First-principles data

| compound | space group | theory | result |
|---|---|---|---|
| ordered ZrIrAl0.5Ga1.5 | Cm, monoclinic | r2SCAN | mean distance from Ga to its 12 nearest neighbours 2.892 Å; mean distance from Al to its 12 nearest neighbours 2.886 Å |
| Mn6InGa3Al2 | Cm, monoclinic | r2SCAN | mean distance from Ga to its 12 nearest neighbours 2.743 Å; mean distance from In to its 12 nearest neighbours 2.780 Å |